First-principles data

Calculations on Ag3Sn (Pmm2) with WC (remark: doubtful: the k-mesh, or the interpolation on it, may be too coarse) yield an average DOS within approximately ±0.2 eV of the Fermi level of 0.292 states/eV per atom.